HfTi2N3 in I4/mmm, (110) surface, 4.3 Å film / PBEsol / surface energy: 1.60 J/m2
half-Heusler ZrPtSn, substitutional Pb on the Sn site, 1 in every 16 substituted / HSE06 / calculated widest gap near the Fermi level: 1.330 eV / calculated gap between filled and empty levels: 1.330 eV
thallium tetrafluoroaluminate in I4/mcm, tetragonal, substitutional O on the F site (1-fold site), 1 in every 16 substituted / HSE06@PBE / calculated widest gap near the Fermi level: 3.114 eV / calculated gap between filled and empty levels: 1.487 eV / largest spin moment on one atom: 0.283 μB
Ca₂AsH in P4/mmm, tetragonal, neutral H-site vacancy, vs. pure elements, 32 atoms/cell / PBEsol / defect formation energy: 1.36 eV
ordered In₀.₅Al₀.₅N in R3̄m, rhombohedral, substitutional C on the N site, 1 in every 14 substituted / PBE / calculated widest gap near the Fermi level: 1.471 eV / calculated gap between filled and empty levels: 0.000 eV; vs measured: In0.5Al0.5N (alloy, wurtzite, P63mc): optical gap 2.56 eV (film, sputtered on sapphire, degenerate n-type 10^20-10^21 cm-3, Burstein-Moss shifted)
ordered Cd₀.₈Hg₀.₂Te in I4̄, tetragonal, (100) surface plane, t_film = 10.3 Å / PBEsol / ionization energy: 5.15 eV
Y₂Te₅ in P2₁/m, monoclinic, substitutional Se on the Te site (site 4 of 5), 1 in every 20 substituted / PBE+D3(BJ) / density of states within about 0.4 eV of the Fermi level: 0.217 states/eV per atom
lithium zinc antimonide in Cmc2₁, orthorhombic, substitutional Cu on the Zn site, 1 in every 8 substituted / PBEsol / lattice constant a: 4.361 Å / lattice constant b: 7.560 Å / lattice constant c: 7.094 Å / mean distance from the doped site to its 7 nearest neighbours: 2.623 Å / change in volume per atom: -1.690 %